DFT results

cubic scandium nickel arsenide ScNiAs (space group F-43m, #216) by DFT (PBEsol) → bulk modulus 129 GPa